Calculations on a neutral Sn interstitial in Mg1 Sn2 Y1 (I4/mmm) (36-atom cell) with DFT (PBEsol) yield a D(E) averaged from about 0.4 eV below to about 0.4 eV above E_F of 0.452 states/eV per atom.
Calculations on Ca6 Hf1 O8 (Fm-3m) with TASK yield an effective mass of electrons of 0.75 m₀.
Calculations on Zr substituting for La in La3HfBi5 (P63/mcm) (1 in 12) with DFT (PBEsol) (remark: doubtful) yield a D(E) averaged from about 0.4 eV below to about 0.4 eV above E_F of 0.382 states/eV per atom.
Calculations on a neutral Li vacancy defect in Fe1 Li1 Mg1 O3 (C2) (36-atom cell, from the pure elements) with hybrid DFT (HSE06) (remark: doubtful: it includes the strain energy of another functional's geometry) yield a ΔE_f of 4.93 eV.
With hybrid DFT (HSE06), we obtain for Ti-site Mg in C54 TiSi2 (6.25% Mg) a D(E) averaged from about 0.4 eV below to about 0.4 eV above E_F of 0.256 states/eV per atom.
With DFT (r2SCAN), we obtain for Ba1 Ir4 Si4 (I4/m) a ΔH_f of -0.82 eV/atom.
Calculations on Na2 Pb2 S3 (C2/m) with DFT-LDA yield an atomic volume of 27.3 Å^3/atom.
Calculations on As1 Li2 P1 Sr2 (Pmc21) with DFT (r2SCAN) yield a K_0 of 43 GPa.